First-principles data

formula	symmetry	system	functional	DOS near E_F (about ±0.4 eV) [states/eV per atom]
TaNb4Se2S2	C2/m	Br_S center, 1 in 6	SOGGA	0.519